| formula | method | result |
|---|---|---|
| gas-phase reaction BiEt3 → BiHEt2 + C2H4 | PBE0-D3(BJ) | magnitude of the transition state's imaginary frequency 725 cm-1; C-H distance in the transition state (breaking bond) 1.349 Å; Bi-C distance in the transition state (breaking bond) 3.030 Å; Bi-H distance in the transition state (forming bond) 2.031 Å |
| gas-phase reaction ZrCp2Cl2 + H2O → ZrCp2Cl(OH) + HCl | PBE0-D3(BJ) | magnitude of the transition state's imaginary frequency 86 cm-1; O-H distance in the transition state (breaking bond) 1.078 Å; Zr-Cl distance in the transition state (breaking bond) 3.569 Å; Cl-H distance in the transition state (forming bond) 1.709 Å; Zr-O distance in the transition state (forming bond) 2.177 Å |